compound; symmetry; case; theory; remark; result
Ag4Pd5Mg; P4/mmm; -; hybrid DFT (HSE06); -; theoretical band gap 0.00 eV
HfZr5In6; Immm; -; DFT (r2SCAN); -; density of states within about 0.4 eV of the Fermi level 0.603 states/eV per atom
Nb10C7; C2/m; (110) slab, 9.7 Å thin film; DFT-PBEsol; -; surface energy 3.86 J/m2
LaTeSe2O; P4/nmm; (100) surface, 4.1 Å film; DFT-PBEsol; -; density of states within about 0.2 eV of the Fermi level 0.445 states/eV per atom
NiCr4V5; P4/mmm; (110) slab, 8.2 Å thin film; BLYP; -; work function 3.98 eV
Ti3Pt; Pm-3n; Re substituting for Ti, 1 in 24; DFT (LDA); doubtful: it includes the strain energy of another functional's geometry; substitution energy -0.22 eV
In2ZnGeN4; Fmm2; -; TPSSh; -; theoretical band gap 1.07 eV
RbAlPH; P63mc; Sn substituting for P, 1 in 18; DFT (r2SCAN); -; theoretical gap between filled and empty levels 0.770 eV